Computed values

According to hybrid DFT (HSE06), F adsorbed on free-standing monolayer 1T-SnS₂ (remark: the same atoms are lower as another defect; such sites, shapes and spins missed their lab check) has a height of the F atom above the sheet's outer atomic plane (charge 0) of 0.35 Å, a Bader charge of the F atom (charge 0) of -0.71 e, a net spin moment (charge -1) of 0.0 μB, a distance from the F atom to its nearest neighbour, Sn (charge -1) of 1.93 Å, a height of the F atom above the sheet's outer atomic plane (charge -1) of 2.38 Å and a Bader charge of the F atom (charge -1) of -0.74 e.